ZrO2:Ca (Pca2₁, 3.12% cation-site substitution, 1.56% of O sites vacant for charge balance), ε_biax = +3%, (001) film, one Zr31CaO63 SQS, monodomain, axes: 1 long, 3 along P (P = 0 in fluorite) | r2SCAN+rVV10 (remark: not checked against measurements) | piezoelectric tensor element e33: -2.42 C/m2 | piezoelectric tensor element e31: -3.68 C/m2 | piezoelectric tensor element e32: -2.51 C/m2 | piezoelectric tensor element e15: -0.68 C/m2 | piezoelectric tensor element e24: 0.40 C/m2